Relaxed structures from a DFT study of Ge on P's site in GaAl3P4 (P-43m)

They can include metastable forms and reference structures, such as a clean host or a free molecule. Learned potentials proposed many of the starting structures, and made any amorphous part.

A periodic cell (Al36Ga12GeP47, charge +2, atomic moments summing to 0.5 μB), relaxed in r2SCAN with forces of up to 0.12 eV/Å left:
96
Lattice="5.4726 10.9453 5.4726 5.4726 5.4726 -10.9453 -5.4726 10.9453 -5.4726" pbc="T T T"
P 1.369 15.026 -12.293
P 4.102 23.261 -12.312
Al 2.75 13.673 -10.926
Ga 0.019 16.41 -10.926
Al 2.748 19.138 -10.924
P 4.08 9.586 -9.603
P 1.356 12.306 -9.571
P -1.373 15.035 -9.576
P 4.11 15.044 -9.567
P 1.373 17.779 -9.564
P 4.104 20.525 -9.575
P 6.837 23.258 -9.579
Al 2.718 10.953 -8.199
Al 0.007 13.695 -8.207
Al 5.472 13.678 -8.205
Al 2.747 16.415 -8.202
Al 8.176 16.406 -8.239
Al 0.01 19.151 -8.203
Al 5.467 19.154 -8.211
Al 2.737 21.886 -8.208
Al 5.475 24.633 -8.222
Al 5.365 8.297 -8.14
P 9.512 17.807 -6.899
P 4.098 23.27 -6.854
P 4.101 6.799 -6.84
P 1.368 9.561 -6.846
P 6.863 9.563 -6.838
P -1.364 12.283 -6.839
P 4.104 12.305 -6.845
P 1.375 15.042 -6.834
P 6.835 15.05 -6.845
P 4.101 17.789 -6.841
P 1.367 20.522 -6.84
P 6.824 20.534 -6.849
Al -2.653 13.776 -5.551
Ga 10.827 16.441 -5.56
Al -2.75 8.216 -5.464
Al 2.73 8.213 -5.467
Ga 0.019 10.939 -5.455
Ga 5.455 10.948 -5.464
Al 2.743 13.681 -5.464
Al 8.185 13.672 -5.49
Ga 0.018 16.434 -5.478
Ga 5.463 16.418 -5.476
Al 2.737 19.161 -5.48
Al 8.169 19.158 -5.487
Ga 5.46 21.901 -5.482
P 1.374 6.82 -4.113
P -1.34 9.548 -4.105
P 4.108 9.558 -4.104
Ge -4.076 12.204 -4.101
P 1.383 12.306 -4.1
P 6.842 12.305 -4.104
P 4.105 15.049 -4.105
P 9.556 15.042 -4.114
P -1.343 15.055 -4.082
P 1.38 17.795 -4.094
P 6.828 17.788 -4.109
P 4.099 20.526 -4.107
Al 8.177 16.409 -2.752
Al 2.718 21.892 -2.756
Al 2.752 5.478 -2.748
Al 0.023 8.194 -2.728
Al 2.742 10.936 -2.731
Al 0.026 13.671 -2.724
Al 5.46 13.677 -2.739
Al 2.738 16.416 -2.733
Al -0.021 19.153 -2.746
Al 5.458 19.155 -2.74
Al -2.63 10.907 -2.64
P 1.353 4.107 -1.381
P -1.37 6.836 -1.37
P 4.106 6.835 -1.366
P 1.378 9.567 -1.364
P 4.1 12.31 -1.372
P 6.83 15.041 -1.374
P 1.375 15.053 -1.365
P 4.092 17.797 -1.37
P 1.36 20.529 -1.371
P -1.317 12.316 -1.322
Ga 0.004 5.49 0.002
Al 2.742 8.203 0
Ga 0.031 10.933 0.027
Ga 5.469 10.945 -0.008
Al 2.735 13.678 -0.005
Al 8.203 13.68 -0.01
Ga -0.003 16.415 -0.002
Ga 5.46 16.421 -0.01
P 1.373 6.844 1.372
P 4.101 9.58 1.365
P 1.368 12.322 1.369
P 6.834 12.316 1.36
P 4.097 15.053 1.359
Al 2.733 5.482 2.731
Al 5.46 13.681 2.709
Al 2.732 16.417 2.731

A periodic cell (Al18Ga6GeP23, charge +2, net moment 1 μB), relaxed in HSE06:
48
Lattice="-5.4726 -5.4726 5.4726 -5.4726 5.4726 5.4726 -5.4726 0 -10.9453" pbc="T T T"
P -6.877 -1.385 -9.524
P -6.914 1.344 -6.791
Al -8.012 -2.642 -5.639
Ga -5.444 0.036 -5.479
Al -8.237 2.719 -5.432
P -6.806 -1.352 -4.095
P -9.58 1.35 -4.108
Ge -9.333 -3.763 -3.81
Al -2.755 -0.007 -2.763
Al -10.899 2.721 -2.764
Al -8.207 0.007 -2.748
Al -5.453 2.709 -2.731
Al -11.152 -2.639 -2.602
P -6.827 -4.057 -1.376
P -15.013 -1.363 -1.376
P -9.559 -1.37 -1.377
P -4.094 -1.355 -1.367
P -12.252 1.34 -1.43
P -6.849 1.367 -1.382
P -9.586 4.099 -1.368
Al -8.21 -2.725 0.009
Ga -10.908 0.02 0.006
Ga -5.49 -0.001 -0.012
Al -8.192 2.725 0.004
P -12.256 -1.412 1.324
P -9.561 -4.094 1.36
P -6.854 -1.356 1.367
P -9.558 1.374 1.371
P -4.125 1.367 1.357
P -6.842 4.109 1.367
Al -5.479 -2.718 2.705
Al -8.201 0.01 2.742
Al -2.787 0.027 2.739
Al -10.901 2.749 2.724
Al -5.489 2.723 2.718
Al -13.476 -0.185 2.86
P -6.876 -4.05 4.086
P -9.58 -1.365 4.084
P -4.123 -1.382 4.101
P -6.835 1.374 4.113
Ga -5.794 5.187 5.18
Al -8.26 -2.718 5.488
Ga -10.936 -0.023 5.47
Ga -5.479 -0.001 5.479
Al -8.233 2.719 5.458
P -6.896 -1.341 6.829
P -9.61 1.385 6.83
Al -8.233 0.049 8.174

A periodic cell (Al18Ga6GeP23, charge +1, net moment 2 μB), relaxed in HSE06:
48
Lattice="-5.4726 -5.4726 5.4726 -5.4726 5.4726 5.4726 -5.4726 0 -10.9453" pbc="T T T"
P -9.586 -1.398 -6.819
P -6.904 1.349 -6.797
Al -8.046 -2.703 -5.561
Ga -10.949 -0.005 -5.463
Ga -5.452 0.023 -5.476
Al -8.232 2.734 -5.447
Ge -9.599 -4.034 -4.094
P -6.802 -1.356 -4.099
P -9.573 1.357 -4.105
Al -10.912 2.735 -2.761
Al -11.106 -2.692 -2.657
Al -8.204 -0.006 -2.749
Al -2.742 -0.012 -2.749
Al -5.455 2.717 -2.734
P -6.808 -4.073 -1.359
P -15.036 -1.36 -1.367
P -9.565 -1.391 -1.393
P -4.093 -1.363 -1.366
P -12.25 1.347 -1.417
P -6.843 1.365 -1.381
P -9.573 4.125 -1.392
Al -8.204 -2.73 0
Ga -10.903 0 -0.012
Ga -5.476 0.003 -0.004
Al -8.194 2.739 -0.013
P -12.264 -1.397 1.334
P -9.557 -4.098 1.363
P -6.844 -1.361 1.366
P -1.406 -1.389 1.404
P -9.559 1.376 1.359
P -4.113 1.369 1.375
P -6.84 4.105 1.366
Al -5.478 -2.727 2.725
Al -8.203 0.006 2.733
Al -10.91 2.745 2.729
Al -5.486 2.734 2.736
Al -13.515 -0.086 2.799
Al -2.77 0 2.751
P -6.876 -4.068 4.086
P -9.579 -1.364 4.091
P -6.838 1.366 4.108
Ga -5.628 5.372 5.371
Al -8.244 -2.725 5.478
Ga -10.931 -0.01 5.479
Al -8.218 2.724 5.463
P -6.89 -1.346 6.833
P -9.589 1.383 6.842
Al -8.224 0.029 8.201

A periodic cell (Al18Ga6GeP23, net moment 1 μB), relaxed in HSE06:
48
Lattice="-5.4726 -5.4726 5.4726 -5.4726 5.4726 5.4726 -5.4726 0 -10.9453" pbc="T T T"
P -9.571 -1.396 -6.81
P -6.874 1.366 -6.828
Al -8.08 -2.708 -5.479
Ga -5.451 0.033 -5.494
Al -8.232 2.729 -5.481
Ge -9.663 -4.059 -4.125
P -6.791 -1.326 -4.097
P -9.576 1.364 -4.108
Al -10.942 2.732 -2.762
Al -11.02 -2.665 -2.682
Al -5.45 -2.719 -2.739
Al -8.206 0.007 -2.74
Al -2.735 -0.004 -2.743
Al -5.453 2.721 -2.74
P -6.818 -4.082 -1.367
P -4.096 -1.368 -1.368
P -9.57 -1.344 -1.358
P -12.282 1.361 -1.392
P -6.838 1.373 -1.375
P -9.574 4.127 -1.41
Al -8.204 -2.722 -0.006
Ga -10.92 0.019 0.001
Ga -5.471 -0.004 -0.003
Al -8.207 2.748 -0.02
P -12.275 -1.402 1.334
P -9.55 -4.099 1.359
P -6.838 -1.369 1.373
P -9.565 1.388 1.369
P -4.099 1.354 1.364
P -6.847 4.098 1.361
Al -13.558 -0.047 2.74
Al -8.207 0.003 2.729
Al -2.743 -0.015 2.739
Al -5.478 2.715 2.716
Al -5.482 -2.741 2.752
P -6.86 -4.112 4.098
P -9.57 -1.372 4.095
P -6.845 1.363 4.099
P -4.122 4.072 4.077
Al -8.211 -2.74 5.475
Ga -10.94 -0.013 5.475
Ga -5.48 -0.006 5.478
Al -8.23 2.71 5.468
Ga -5.513 5.399 5.463
P -6.886 -1.335 6.847
P -9.601 1.374 6.848
P -6.887 4.059 6.844
Al -8.243 0.015 8.219

A periodic cell (Al18Ga6GeP23, charge -1), relaxed in HSE06 with forces of up to 0.11 eV/Å left:
48
Lattice="-5.4726 -5.4726 5.4726 -5.4726 5.4726 5.4726 -5.4726 0 -10.9453" pbc="T T T"
P -6.86 1.379 -6.839
Al -8.193 -2.707 -5.504
Ga -10.94 -0.008 -5.474
Ga -5.462 0.016 -5.496
Al -8.214 2.737 -5.473
Ge -9.561 -4.091 -4.096
P -6.82 -1.342 -4.123
P -9.574 1.37 -4.108
Al -2.735 -0.004 -2.753
Al -10.943 2.736 -2.75
Al -10.964 -2.709 -2.723
Al -5.492 -2.732 -2.737
Al -13.691 0.011 -2.722
Al -8.212 -0.008 -2.744
Al -5.455 2.721 -2.747
P -4.103 -1.376 -1.38
P -12.295 1.378 -1.383
P -6.841 1.366 -1.377
P -9.57 4.071 -1.351
P -9.589 -1.34 -1.349
Al -8.206 -2.729 -0.017
Ga -16.402 0.007 0.003
Ga -10.954 0.015 0.018
Ga -5.469 -0.005 -0.014
Al -8.216 2.714 0.011
P -4.098 1.37 1.339
P -9.558 -4.106 1.352
P -12.296 -1.394 1.377
P -6.843 -1.363 1.363
P -9.58 1.368 1.396
P -6.839 4.084 1.366
Al -5.481 -2.728 2.744
Al -8.21 -0.006 2.743
Al -2.723 0.012 2.707
Al -5.461 2.718 2.724
Al -13.665 -0.031 2.757
P -6.855 -4.116 4.081
P -9.577 -1.373 4.106
P -4.094 -1.336 4.067
P -12.297 1.355 4.122
P -6.841 1.366 4.101
P -4.113 4.082 4.083
Al -8.191 -2.734 5.461
Ga -10.937 0 5.49
Al -8.22 2.724 5.475
P -6.865 -1.342 6.845
P -6.854 4.084 6.82
P -9.585 1.374 6.856

A periodic cell (Al18Ga6GeP23, net moment 1 μB), relaxed in HSE06:
48
Lattice="-5.4726 -5.4726 5.4726 -5.4726 5.4726 5.4726 -5.4726 0 -10.9453" pbc="T T T"
P -9.574 -1.401 -6.808
P -6.887 1.371 -6.823
Al -8.079 -2.725 -5.497
Ga -10.955 -0.012 -5.459
Ga -5.463 0.029 -5.499
Al -8.24 2.737 -5.469
Ge -9.667 -4.1 -4.096
P -6.803 -1.343 -4.098
P -9.58 1.361 -4.103
Al -2.744 -0.006 -2.761
Al -10.936 2.744 -2.765
Al -11.016 -2.676 -2.676
Al -5.448 -2.721 -2.734
Al -8.211 0.001 -2.741
P -4.088 -1.368 -1.37
P -9.572 -1.348 -1.353
P -12.271 1.353 -1.395
P -6.841 1.373 -1.384
P -9.57 4.143 -1.417
P -6.799 -4.081 -1.347
Al -8.202 -2.724 -0.003
Ga -10.907 0.022 0.012
Ga -5.473 -0.004 -0.013
Al -8.208 2.751 -0.03
P -12.274 -1.394 1.335
P -9.563 -4.101 1.35
P -6.832 -1.367 1.371
P -9.551 1.394 1.378
P -4.1 1.35 1.358
P -6.846 4.09 1.358
Al -10.927 -2.748 2.727
Al -13.539 -0.012 2.742
Al -8.2 -0.001 2.736
Al -2.743 -0.016 2.737
Al -5.472 2.713 2.714
Al -5.488 -2.743 2.752
P -6.88 -4.114 4.077
P -9.572 -1.375 4.099
P -6.836 1.362 4.101
P -4.118 4.075 4.072
Ga -5.513 5.435 5.424
Al -8.207 -2.74 5.473
Ga -10.932 -0.013 5.484
Al -8.216 2.717 5.47
P -9.596 1.385 6.846
P -6.872 4.079 6.836
P -6.886 -1.34 6.857
Al -8.244 0.021 8.214

A periodic cell (Al18Ga6GeP23, charge +3), relaxed in HSE06 with forces of up to 0.12 eV/Å left:
48
Lattice="-5.4726 -5.4726 5.4726 -5.4726 5.4726 5.4726 -5.4726 0 -10.9453" pbc="T T T"
P -9.576 -1.401 -6.809
P -6.948 1.332 -6.776
Al -8.022 -2.558 -5.463
Ga -10.942 -0.013 -5.473
Ga -5.367 0.148 -5.508
Al -8.293 2.704 -5.438
P -6.684 -1.182 -4.155
P -9.623 1.363 -4.09
Ge -8.978 -3.446 -3.295
Al -5.415 -2.657 -2.857
Al -8.15 0.077 -2.797
Al -5.437 2.696 -2.765
Al -2.762 0.017 -2.749
Al -10.968 2.7 -2.742
Al -11.204 -2.671 -2.541
P -7.119 -3.902 -1.71
P -9.532 -1.331 -1.455
P -4.099 -1.372 -1.384
P -12.357 1.385 -1.359
P -6.819 1.392 -1.379
P -9.636 4.039 -1.319
Al -8.216 -2.636 0.007
Ga -5.459 0.007 -0.023
Ga -10.958 0.066 -0.028
Al -8.219 2.673 0.01
P -9.492 -4.037 1.341
P -12.264 -1.429 1.276
P -6.803 -1.35 1.359
P -1.422 -1.395 1.415
P -9.561 1.327 1.369
P -4.113 1.364 1.361
P -6.891 4.082 1.377
Al -5.471 -2.723 2.742
Al -8.172 0 2.732
Al -2.804 -0.002 2.745
Al -5.484 2.696 2.726
Al -13.329 -0.506 3.082
P -6.874 -4.065 4.088
P -9.56 -1.385 4.059
P -6.839 1.358 4.117
Ga -5.793 5.184 5.198
Al -8.227 2.717 5.444
Al -8.232 -2.741 5.505
Ga -10.793 -0.203 5.628
P -6.866 -1.358 6.844
P -9.611 1.391 6.827
Al -8.232 0.034 8.194
P -9.567 -1.374 9.554

A periodic cell (Al18Ga6GeP23, charge +2, net moment 3 μB), relaxed in HSE06:
48
Lattice="-5.4726 -5.4726 5.4726 -5.4726 5.4726 5.4726 -5.4726 0 -10.9453" pbc="T T T"
P -6.861 1.341 -6.822
Al -8.04 -2.571 -5.634
Ga -5.443 0.022 -5.458
Al -8.228 2.725 -5.457
Ge -9.586 -4.13 -4.122
P -6.816 -1.353 -4.076
P -9.577 1.361 -4.107
Al -2.753 -0.019 -2.751
Al -10.925 2.727 -2.758
Al -8.204 0.025 -2.742
Al -5.458 2.725 -2.72
Al -11.105 -2.574 -2.577
P -9.54 -1.352 -1.356
P -4.107 -1.364 -1.368
P -12.292 1.342 -1.392
P -6.842 1.373 -1.375
P -6.814 -4.076 -1.349
P -9.598 4.084 -1.35
Al -8.202 -2.739 0.019
Ga -10.919 0.023 0.021
Ga -5.483 -0.003 -0.008
Al -8.184 2.724 0.013
P -12.287 -1.391 1.337
P -9.567 -4.093 1.376
P -6.842 -1.367 1.364
P -1.4 -1.394 1.395
P -9.552 1.369 1.377
P -4.113 1.37 1.353
P -6.839 4.113 1.367
Al -5.479 -2.736 2.709
Al -8.193 -0.005 2.74
Al -2.757 0.023 2.713
Al -10.911 2.73 2.733
Al -5.494 2.718 2.711
Al -13.509 -0.156 2.897
P -6.867 -4.079 4.076
P -9.568 -1.368 4.093
P -4.131 -1.356 4.084
P -6.842 1.377 4.103
Ga -5.641 5.313 5.306
Al -8.229 2.723 5.45
Al -8.236 -2.738 5.469
Ga -10.921 -0.022 5.479
Ga -5.475 0.026 5.465
P -6.858 -1.35 6.811
P -9.586 1.377 6.836
Al -8.229 0.02 8.188
P -9.553 -1.392 9.548

A periodic cell (Al18Ga6GeP23, charge +2, net moment 1 μB), relaxed in DD-RSH-CAM with forces of up to 0.10 eV/Å left:
48
Lattice="-5.4726 -5.4726 5.4726 -5.4726 5.4726 5.4726 -5.4726 0 -10.9453" pbc="T T T"
P -6.875 -1.381 -9.513
P -6.928 1.344 -6.781
Al -8.013 -2.657 -5.64
Ga -5.445 0.035 -5.476
Al -8.243 2.722 -5.423
P -6.815 -1.357 -4.095
P -9.576 1.34 -4.105
Ge -9.365 -3.802 -3.836
Al -2.751 -0.009 -2.752
Al -10.889 2.724 -2.768
Al -8.202 0.006 -2.744
Al -5.447 2.709 -2.729
Al -11.169 -2.652 -2.613
P -6.832 -4.056 -1.379
P -15.006 -1.358 -1.376
P -9.561 -1.384 -1.396
P -4.095 -1.362 -1.367
P -12.242 1.341 -1.443
P -6.845 1.371 -1.383
P -9.581 4.1 -1.366
Al -8.211 -2.724 0.005
Ga -10.905 0.015 0
Ga -5.487 0 -0.008
Al -8.189 2.723 0.004
P -12.249 -1.419 1.325
P -9.552 -4.093 1.366
P -6.852 -1.364 1.367
P -9.557 1.377 1.372
P -4.123 1.378 1.364
P -6.848 4.109 1.371
Al -5.475 -2.714 2.71
Al -8.199 0.009 2.735
Al -2.788 0.029 2.741
Al -10.906 2.749 2.724
Al -5.493 2.73 2.725
Al -13.479 -0.184 2.848
P -6.874 -4.041 4.088
P -9.573 -1.365 4.08
P -4.117 -1.382 4.106
P -6.845 1.379 4.106
Ga -5.77 5.214 5.208
Al -8.26 -2.715 5.488
Ga -10.938 -0.026 5.467
Ga -5.485 0.001 5.474
Al -8.226 2.727 5.46
P -6.905 -1.334 6.831
P -9.611 1.394 6.825
Al -8.235 0.057 8.173

A periodic cell (Al18Ga6GeP23, charge +1, net moment 2 μB), relaxed in DD-RSH-CAM:
48
Lattice="-5.4726 -5.4726 5.4726 -5.4726 5.4726 5.4726 -5.4726 0 -10.9453" pbc="T T T"
P -9.584 -1.398 -6.825
P -6.91 1.352 -6.797
Al -8.044 -2.701 -5.568
Ga -10.949 -0.005 -5.463
Ga -5.453 0.024 -5.477
Al -8.234 2.735 -5.446
Ge -9.592 -4.029 -4.087
P -6.805 -1.359 -4.096
P -9.571 1.359 -4.102
Al -10.911 2.736 -2.763
Al -11.111 -2.689 -2.653
Al -8.205 -0.006 -2.749
Al -2.742 -0.012 -2.749
Al -5.454 2.716 -2.734
P -6.811 -4.069 -1.362
P -15.034 -1.364 -1.371
P -9.563 -1.394 -1.395
P -4.09 -1.366 -1.368
P -12.25 1.349 -1.423
P -6.846 1.367 -1.384
P -9.571 4.119 -1.391
Al -8.204 -2.73 0.001
Ga -10.903 0 -0.012
Ga -5.476 0.003 -0.004
Al -8.194 2.737 -0.011
P -12.264 -1.402 1.336
P -9.553 -4.097 1.366
P -6.847 -1.364 1.368
P -1.408 -1.392 1.407
P -9.556 1.378 1.363
P -4.111 1.372 1.377
P -6.842 4.102 1.368
Al -5.479 -2.726 2.725
Al -8.203 0.006 2.733
Al -2.769 0.002 2.749
Al -10.91 2.746 2.729
Al -5.486 2.734 2.735
Al -13.513 -0.092 2.803
P -6.879 -4.065 4.083
P -9.576 -1.367 4.088
P -6.84 1.368 4.106
Ga -5.626 5.372 5.371
Al -8.244 -2.725 5.478
Ga -10.931 -0.011 5.478
Al -8.217 2.724 5.463
P -6.896 -1.347 6.836
P -9.588 1.387 6.844
Al -8.226 0.031 8.2

A periodic cell (Al18Ga6GeP23, net moment 1 μB), relaxed in DD-RSH-CAM:
48
Lattice="-5.4726 -5.4726 5.4726 -5.4726 5.4726 5.4726 -5.4726 0 -10.9453" pbc="T T T"
P -9.568 -1.395 -6.816
P -6.877 1.369 -6.83
Al -8.076 -2.701 -5.483
Ga -5.449 0.035 -5.494
Al -8.233 2.729 -5.48
Ge -9.657 -4.054 -4.122
P -6.79 -1.325 -4.093
P -9.573 1.366 -4.105
Al -10.941 2.732 -2.763
Al -11.024 -2.66 -2.68
Al -5.451 -2.718 -2.739
Al -8.206 0.008 -2.74
Al -2.733 -0.005 -2.742
Al -5.451 2.719 -2.74
P -6.824 -4.08 -1.373
P -4.093 -1.37 -1.37
P -9.568 -1.345 -1.359
P -12.284 1.365 -1.396
P -6.84 1.375 -1.377
P -9.573 4.12 -1.409
Al -8.204 -2.721 -0.006
Ga -10.921 0.02 0.002
Ga -5.472 -0.004 -0.003
Al -8.206 2.745 -0.017
P -12.275 -1.408 1.335
P -9.545 -4.097 1.363
P -6.84 -1.372 1.376
P -9.563 1.39 1.374
P -4.097 1.357 1.365
P -6.849 4.095 1.363
Al -13.557 -0.056 2.742
Al -8.206 0.002 2.729
Al -2.743 -0.013 2.737
Al -5.479 2.714 2.715
Al -5.483 -2.739 2.753
P -6.86 -4.109 4.097
P -9.567 -1.375 4.092
P -6.847 1.365 4.096
P -4.119 4.068 4.072
Al -8.21 -2.739 5.474
Ga -10.942 -0.013 5.473
Ga -5.48 -0.006 5.478
Al -8.231 2.709 5.468
Ga -5.515 5.392 5.463
P -6.892 -1.334 6.849
P -9.601 1.377 6.85
P -6.893 4.053 6.848
Al -8.244 0.017 8.219

A periodic cell (Al18Ga6GeP23, charge -1), relaxed in DD-RSH-CAM with forces of up to 0.13 eV/Å left:
48
Lattice="-5.4726 -5.4726 5.4726 -5.4726 5.4726 5.4726 -5.4726 0 -10.9453" pbc="T T T"
P -6.866 1.385 -6.843
Al -8.193 -2.706 -5.503
Ga -10.939 -0.009 -5.475
Ga -5.461 0.015 -5.497
Al -8.214 2.738 -5.473
Ge -9.556 -4.086 -4.091
P -6.826 -1.347 -4.117
P -9.569 1.375 -4.102
Al -2.735 -0.003 -2.753
Al -10.965 -2.709 -2.723
Al -5.492 -2.732 -2.737
Al -13.691 0.012 -2.722
Al -8.212 -0.007 -2.744
Al -10.943 2.736 -2.75
Al -5.455 2.72 -2.747
P -4.097 -1.382 -1.386
P -9.583 -1.346 -1.355
P -12.301 1.383 -1.388
P -6.846 1.371 -1.381
P -9.563 4.065 -1.357
Al -8.206 -2.728 -0.016
Ga -16.402 0.006 0.002
Ga -10.954 0.014 0.018
Ga -5.469 -0.005 -0.014
Al -8.216 2.715 0.011
P -4.093 1.375 1.344
P -9.553 -4.101 1.357
P -12.301 -1.399 1.383
P -6.848 -1.368 1.369
P -9.575 1.373 1.401
P -6.844 4.079 1.372
Al -5.481 -2.728 2.744
Al -8.21 -0.004 2.743
Al -2.723 0.014 2.707
Al -5.461 2.718 2.724
Al -13.665 -0.03 2.757
P -6.861 -4.111 4.076
P -9.571 -1.379 4.1
P -4.088 -1.342 4.061
P -12.303 1.36 4.117
P -6.846 1.371 4.097
P -4.107 4.076 4.077
Al -8.191 -2.733 5.462
Ga -10.937 -0.001 5.489
Al -8.22 2.725 5.476
P -6.859 4.079 6.826
P -6.87 -1.347 6.851
P -9.58 1.379 6.862

A periodic cell (Al18Ga6GeP23, net moment 1 μB), relaxed in DD-RSH-CAM:
48
Lattice="-5.4726 -5.4726 5.4726 -5.4726 5.4726 5.4726 -5.4726 0 -10.9453" pbc="T T T"
P -9.572 -1.402 -6.813
P -6.892 1.373 -6.825
Al -8.076 -2.721 -5.503
Ga -10.955 -0.013 -5.459
Ga -5.463 0.029 -5.5
Al -8.242 2.737 -5.468
Ge -9.663 -4.098 -4.093
P -6.805 -1.345 -4.095
P -9.578 1.362 -4.1
Al -2.744 -0.007 -2.761
Al -10.935 2.745 -2.766
Al -11.02 -2.672 -2.671
Al -5.448 -2.721 -2.733
Al -8.211 0.001 -2.74
P -4.085 -1.371 -1.372
P -9.569 -1.348 -1.353
P -12.272 1.356 -1.4
P -6.843 1.375 -1.387
P -9.568 4.138 -1.417
P -6.8 -4.077 -1.348
Al -8.202 -2.724 -0.003
Ga -10.908 0.023 0.014
Ga -5.473 -0.004 -0.013
Al -8.208 2.75 -0.028
P -12.275 -1.399 1.338
P -9.56 -4.1 1.353
P -6.835 -1.369 1.373
P -9.549 1.397 1.382
P -4.098 1.353 1.359
P -6.848 4.087 1.36
Al -10.926 -2.749 2.727
Al -13.535 -0.017 2.746
Al -8.2 -0.001 2.737
Al -2.742 -0.014 2.736
Al -5.473 2.712 2.713
Al -5.488 -2.742 2.751
P -6.884 -4.111 4.073
P -9.569 -1.377 4.096
P -6.838 1.364 4.098
P -4.116 4.071 4.067
Ga -5.516 5.431 5.419
Al -8.207 -2.74 5.473
Ga -10.932 -0.013 5.485
Al -8.217 2.717 5.47
P -9.594 1.389 6.848
P -6.875 4.075 6.839
P -6.891 -1.342 6.859
Al -8.245 0.022 8.214

A periodic cell (Al18Ga6GeP23, charge +3), relaxed in DD-RSH-CAM:
48
Lattice="-5.4726 -5.4726 5.4726 -5.4726 5.4726 5.4726 -5.4726 0 -10.9453" pbc="T T T"
P -9.574 -1.408 -6.81
P -6.953 1.334 -6.774
Al -8.017 -2.575 -5.476
Ga -10.942 -0.011 -5.474
Ga -5.374 0.141 -5.501
Al -8.294 2.709 -5.439
P -6.696 -1.201 -4.143
P -9.615 1.366 -4.087
Ge -8.979 -3.488 -3.316
Al -8.152 0.071 -2.793
Al -5.436 2.7 -2.761
Al -2.759 0.013 -2.749
Al -10.963 2.702 -2.744
Al -11.204 -2.676 -2.545
P -7.082 -3.923 -1.67
P -9.525 -1.344 -1.456
P -4.095 -1.372 -1.385
P -12.351 1.381 -1.376
P -6.825 1.396 -1.383
P -9.635 4.036 -1.317
Al -8.211 -2.644 0.013
Ga -5.459 0.012 -0.021
Ga -10.957 0.059 -0.031
Al -8.215 2.677 0.015
P -9.493 -4.038 1.349
P -12.268 -1.431 1.28
P -6.808 -1.351 1.362
P -1.421 -1.391 1.422
P -9.558 1.329 1.369
P -4.109 1.371 1.369
P -6.889 4.088 1.375
Al -10.884 2.808 2.625
Al -5.471 -2.721 2.738
Al -8.175 0.001 2.733
Al -2.803 -0.002 2.75
Al -5.485 2.708 2.726
Al -13.337 -0.501 3.078
P -6.881 -4.052 4.085
P -9.563 -1.379 4.057
P -6.841 1.366 4.111
Ga -5.785 5.206 5.21
Al -8.223 2.723 5.446
Al -8.241 -2.733 5.502
Ga -10.831 -0.162 5.588
P -6.868 -1.363 6.843
P -9.611 1.397 6.824
Al -8.236 0.032 8.185
P -9.562 -1.368 9.556

A periodic cell (Al18Ga6GeP23, charge +2, net moment 3 μB), relaxed in DD-RSH-CAM:
48
Lattice="-5.4726 -5.4726 5.4726 -5.4726 5.4726 5.4726 -5.4726 0 -10.9453" pbc="T T T"
P -6.866 1.343 -6.823
Al -8.04 -2.571 -5.638
Ga -5.444 0.021 -5.457
Al -8.229 2.725 -5.456
Ge -9.577 -4.121 -4.112
P -6.821 -1.357 -4.072
P -9.575 1.364 -4.104
Al -2.752 -0.019 -2.75
Al -10.924 2.728 -2.759
Al -8.204 0.025 -2.742
Al -5.457 2.724 -2.719
Al -11.109 -2.574 -2.577
P -6.818 -4.073 -1.353
P -9.536 -1.357 -1.361
P -4.104 -1.367 -1.371
P -12.292 1.345 -1.397
P -6.844 1.375 -1.378
P -9.596 4.08 -1.35
Al -8.203 -2.74 0.02
Ga -10.918 0.022 0.02
Ga -5.483 -0.004 -0.009
Al -8.183 2.723 0.014
P -12.287 -1.396 1.339
P -9.564 -4.092 1.379
P -6.845 -1.37 1.367
P -1.403 -1.397 1.398
P -9.548 1.37 1.38
P -4.111 1.374 1.355
P -6.842 4.11 1.369
Al -5.479 -2.735 2.71
Al -8.193 -0.005 2.741
Al -2.756 0.024 2.711
Al -10.911 2.73 2.733
Al -5.494 2.719 2.711
Al -13.508 -0.159 2.897
P -6.87 -4.076 4.074
P -9.565 -1.37 4.09
P -4.129 -1.356 4.079
P -6.845 1.379 4.1
Ga -5.637 5.316 5.309
Al -8.235 -2.738 5.469
Ga -10.922 -0.022 5.479
Ga -5.475 0.026 5.465
Al -8.228 2.723 5.45
P -6.864 -1.351 6.814
P -9.584 1.381 6.838
Al -8.231 0.022 8.188
P -9.55 -1.394 9.545
